{"formula": "thermal ALD of NiSi2 on Si-terminated NiSi2(111) from Ni(iPr-dad)2, then SiH4", "case": "doses: 10 Pa for 2 s then 100 Pa for 10 s, with 5 s purges, iPr-dad: 1,4-diisopropyl-1,4-diazabutadiene", "xc": "a mean-field microkinetic model on optB88-vdW//rev-vdW-DF2 (worse than guessing on published processes)", "remark": "this model missed its lab check; growth from the precursor alone may be false; the model has no sink for the precursor's carbon, so any that stays limits growth; no growth of NiSi2, with solid C favoured; that may be false, as this functional puts deposition too far uphill; not yet steady", "net Ni atom uptake per ALD cycle at 300 °C [atoms/nm²]": 0.044, "net Si atom uptake per ALD cycle at 300 °C [atoms/nm²]": 0.089}